Calculated properties

Ta-Co-Cu compound Ta₃Co₂Cu (space group P3̄m1) / GGA-PBEsol / V/N: 14 Å³/atom
Ta-Mo compound Ta₄Mo (space group R3̄m) / OFR2 / V/N: 17 Å³/atom
Mg-In compound Mg₇In (space group Fm3̄m) / HSE / V/N: 23 Å³/atom
Sc-Zr-Cu compound Sc₂ZrCu₃ (space group P4/mmm) / r2SCAN+SOC / V/N: 17 Å³/atom
BeCu₂Br₄ (beryllium copper bromide) (space group I4̄2m) / GGA-PBEsol / V/N: 23 Å³/atom
V-Ni-Ag compound VNi₂Ag (space group P4/mmm) / vdW-DF2 / V/N: 14 Å³/atom
oxide argyrodite Li₆PO₅Br / SevenNet-0+D3(BJ) (machine-learned potential) / V/N: 11 Å³/atom
BaRhAsO6 (space group P312) / MACE-MPA-0+D3(BJ) (machine-learned potential) / V/N: 15 Å³/atom